BNbNi(131) surface (No. 63), no spin by DFT-r2SCAN -> work function 4.01 eV
Na2Se3Sn2 (No. 199) by r²SCAN+rVV10 -> bulk modulus 20 GPa